First-principles data

[hybrid DFT (HSE06)] monoclinic ZrO2, nitrogen–tantalum defect pair (N_O–Ta_Zr), charge +1, spin 1/2, on the O site with 3 Zr at a mean 2.09 Å, about C1 symmetry, nucleus: Zr with 6 O at 2.03 to 2.26 Å and 1 N at 2.25 Å, 2.25 Å from the atom with the most spin (remark: hardly checked against measurements for such a metal; this charge is never the stable one; the isotropic part is numerically unsure by about 3 MHz; the isotropic part lacks core polarization): isotropic ⁹¹Zr hyperfine coupling a = 8.47 MHz
[DD-r²SCAN] 4H-SiC, boron–carbon defect pair (B_Si–C_Si), ground-state structure at each charge state q (remark: the pair may not be bound; its two charges lie on unlike sites or axes; not checked against measurements): transition level above valence band (0/-1) = 1.07 eV, pressure coefficient of the transition level's height above the valence band (0/-1) = -16 meV/GPa, pressure coefficient of the transition level's depth below the conduction band (0/-1) = 19 meV/GPa
[r²SCAN-D4/SMD//B3LYP-D4] aqueous H3PO4 etching of the Si–O bond of Si(OH)3-OCH3 (cluster model of deposited SiO2), extra explicit waters: 3, etchant: 1 M, mechanism: associative (remark: this method missed its lab check): Gibbs energy barrier at 25 °C (largest rise from the reactants or any minimum reached first) = 55.0 kJ/mol, log10 of the Eyring rate per bond in s⁻¹ (25 °C, 1 mol/L of etchant) = 3.2
[DFT (r2SCAN)] polar orthorhombic Hf0.5Zr0.5O2 (space group Pca2_1) with 9.38% of the cations replaced by Y and 9.38% by V, zero stress, single Hf13Zr13Y3V3O64 SQS, single domain, axis 1 ∥ long axis, axis 3 ∥ P (fluorite reference) (remark: not checked against measurements; the polar phase is strongly distorted): elastic constant C44 = 55 GPa, elastic constant C55 = 16 GPa, elastic constant C66 = 65 GPa
[optB88-vdW//rev-vdW-DF2] NH2 adsorbed on Mo(110) precovered with 1.7 acac per nm², 1.75 nm² cell, acac: acetylacetonate (remark: the same calculation in rev-vdW-DF2 missed its lab check on clean surfaces; the search may have missed a lower arrangement of the layer; the clean surface's cell may differ in width): change in adsorption energy from the clean surface (positive if weaker) = 0.02 eV
[transition-state theory with Eckart tunneling on ωB97M-V//ωB97X-D3(BJ)] the gas-phase ligand exchange SnH(CH3)3 + BH3 → SnH2(CH3)2 + BH2CH3 (remark: not checked against measurements): log10 of the rate constant in cm³ molecule⁻¹ s⁻¹ (100 °C, high-pressure limit) = -17.0, log10 of the rate constant in cm³ molecule⁻¹ s⁻¹ (200 °C, high-pressure limit) = -16.2, log10 of the rate constant in cm³ molecule⁻¹ s⁻¹ (300 °C, high-pressure limit) = -15.6, log10 of the rate constant in cm³ molecule⁻¹ s⁻¹ (400 °C, high-pressure limit) = -15.2
[transition-state theory with Eckart tunneling on r²SCAN-D4//ωB97X-D3(BJ) (ωB97X-V for some structures)] gas-phase ligand-exchange reaction WF6 + Ga(CH3)3 → W(CH3)F5 + Ga(CH3)2F (remark: not checked against measurements): log10 of the rate constant in cm³ molecule⁻¹ s⁻¹ (100 °C, high-pressure limit) = -21.3, log10 of the rate constant in cm³ molecule⁻¹ s⁻¹ (200 °C, high-pressure limit) = -19.9, log10 of the rate constant in cm³ molecule⁻¹ s⁻¹ (300 °C, high-pressure limit) = -19.0, log10 of the rate constant in cm³ molecule⁻¹ s⁻¹ (400 °C, high-pressure limit) = -18.3
[rev-vdW-DF2] reaction Ru(acac)2(CO)2* → Ru(CH3C(O)CC(CH3)O)(acac)(CO)2* + H* on Al-terminated RuAl(100) precovered with 14.9 Al per nm², 1.61 nm² cell, acac: acetylacetonate (remark: the layer is metastable): C-H distance in the transition state (breaking bond) = 1.76 Å, magnitude of the transition state's imaginary frequency (rigid slab) = 992 cm-1, net Bader charge on the adsorbate in the transition state = -2.32 e, zero-point correction to the forward barrier = -0.20 eV
[DFT (r2SCAN)] interstitial H in the near-interface region of the Si3N4/GaN(1-100) system, 3.4 Å into the amorphous Si3N4 from interface 2, bonded to 1 N at charge +1, bonded to 1 Si at charge -1, Fermi level at the VBM of GaN, against H2 molecules (remark: one site in one model; not converged with the cell's size; not checked against measurements): formation energy (charge +1) = -2.65 eV
[RPBE on rescaled r²SCAN geometries] Cu (Fm-3m), cleavage through a sheet of interstitial H in the (100) plane, 3.92 H per nm² or 1 per 4 primitive cells of the plane, neutral cell, cut between atomic planes 1.79 Å apart (remark: not checked against measurements): change in the rigid work of separation per H atom (from the pure crystal's) = -0.42 eV, peak traction (in rigid separation, estimated at r2SCAN's peak opening) = 16.6 GPa, relative change in the peak traction (from the pure crystal's, estimated at r2SCAN's peak opening) = -9.0 %
[r²SCAN+rVV10] shorted capacitor of polar (Pca21) Hf0.5Zr0.5O2 (001) on Ti-ended TiN(111) and under Ta-ended TaN(111), 8 cation planes thick, ordered alloy, rock-salt TiN and rock-salt TaN strained to fit the film, abrupt single-domain model, polarization counted from cubic fluorite, polarized away from the top interface (remark: not checked against measurements; an electrode reconstructed; the film became distorted at an interface): out-of-plane zero-field polarization of the structure in the film's middle (counted from cubic fluorite) = 48.7 μC/cm², electric displacement field in the film's middle = 47.0 μC/cm², out-of-plane strain in the film's middle (relative to the bulk at the same in-plane lattice) = 0.2 %
[PBE0-D3(BJ)//ωB97X-D3(BJ)] gas-phase dissociative electron attachment e⁻ + SbMe2(NiPr2) → SbMe2 + NiPr2⁻ (remark: not checked against measurements): thermochemical threshold energy at 0 K = 1.45 eV